{"compound": "CsRbGe₂I₆", "space_group": "P4/mmm", "method": "DFT (PBEsol)", "remark": "doubtful: the gap is so narrow that the bands may be inverted", "hole mass (harmonic mean over directions) [m_e]": 0.026}
{"compound": "Ni3Fe", "space_group": "R-3m", "method": "PW91", "net moment [μB/atom]": 1.12, "lab value": "Ni3Fe (Cu3Au type, Pm-3m): saturation moment per atom = 1.2 μB (ordered, approximate)"}
{"compound": "phosphorus(V) fluoride (PF₅)", "space_group": "P6₃/mmc", "system": "+2.25% [11̄00]/[0001] shear strain", "method": "r2SCAN+D3(BJ)", "energy relative to the unstrained cell [meV/atom]": 0.092, "shear stress [GPa]": 0.086}
{"compound": "Bi₅SbSeTe₈", "system": "two-dimensional crystal, uniaxially strained by +1.5% along a shortest lattice vector", "method": "DFT-LDA", "computed band gap [eV]": 0.66}